First-principles data

r²SCAN predicts that the (0001) face of trigonal Mg2B (P-3m1, #164) has a work function of 4.0 eV.

r²SCAN gives HgCd2Te3 (P3m1) an E_form of -0.4 eV/atom.

r²SCAN+D4 predicts that the (1 0 -1) face of monoclinic Pr3P2 (C2/m, #12) has a work function of 3.0 eV.

r²SCAN predicts that oxygen in an interstitial position in rhombohedral MnFe6Co (R-3m, #166) (remark: with a doubt in its output) has a binding energy of a single interstitial O atom of 1.64 eV.